Calculated properties

With PET-OMAD-S (machine-learned potential), we obtain for Ti$_4$Pd (I4/mmm, #139) a volume of 16.0 Å³ per atom.